Computed values

At the r²SCAN+rVV10 level, the etch step (*Ge)Ge(OH)3 + H2O(g) → *GeH + Ge(OH)4(g) (H2O breaking the last Ge-Ge back bond) on Ge(111), with one H on each top Ge atom (1.25 nm² cell) shows a product Ge-H bond length (new bond) of 1.54 Å.